| Formula | Space group | Case | Method | Energy of formation [eV/atom] |
|---|---|---|---|---|
| AgC2S2O6F6 | #2 | 2D slab, 1 layer | r2SCAN+rVV10 | -1.4 |